First-principles data

r2SCAN+rVV10 with HSE06 band edges run on tetragonal Al2SbAs [P-4m2, no. 115], point defect Fe_Al, ordered alloy, chemical potentials referenced to the elemental phases (remark: not checked against measurements) finished: defect formation energy at mid-gap = 1.85 eV, favoured charge state with the Fermi energy at the middle of the band gap = 0.00 e